DFT results

We ran HSE06 on the V_Zr× defect in Sb2 Ti1 Zr1 [P2₁] (32-atom cell, from the pure elements) (remark: doubtful: it includes the strain energy of another functional's geometry) and found that its defect formation energy is 2.95 eV. We ran PBEsol on a neutral Nb vacancy in K2NbRuO6 [Fm-3m] (40-atom cell, from the pure elements) (remark: doubtful) and found that its defect formation energy is 10.14 eV. When the V_Zr× defect (next to 4 S and 2 Se) in a sheet of S2 Se4 Zr3 (27-atom cell, from the pure elements) is calculated with mBEEF (remark: doubtful: it includes the strain energy of another functional's geometry), the defect formation energy is 6.69 eV. We ran PET-OMat-S (machine-learned potential) on the Asᵢ× defect in As1 C1 Sc3 [Cmcm] (30-atom cell, from the pure elements) and found that its defect formation energy is 1.42 eV.